Calculated properties

Within the learned potential PET-MAD, at its own relaxed structure and not DFT's, tetragonal KAc$_{2}$Bi$_{4}$Te$_{2}$ (P4mm, No. 99) is found to have a volume after relaxation with a machine learning potential of 38.02 Å³/atom, a formation energy ΔE$_{f}$ with structures relaxed and evaluated by a machine-learned interatomic potential of -0.992 eV per atom and an energy relative to competing phases from a machine-learning potential at its own optimized geometries of 56 meV/atom.
tetragonal LiMg$_{2}$Ga$_{2}$ (P4/mbm, No. 127) was studied in r²SCAN, where its enthalpy of formation equals -0.16 eV per atom.
orthorhombic Pd$_{2}$PtH$_{2}$ (Immm, No. 71) was studied in a learned potential, where its relative energy of the lowest competing CSP structure (this crystal = 0, both MLIP-relaxed) equals -61 meV/atom.
Within r²SCAN, LiCaSb (P63/mmc) is found to have a density of 3.77 g/cm3 and an energy of cohesion of 3.15 eV per atom.